Computed values

According to PBE+D3(BJ), triclinic ordered Ge0.5Si0.5O2 [P1] (C2 site ordering, fraction of unlike pairs = 25%) has an energy relative to the ordered P21 structure of -16.08 meV per atom.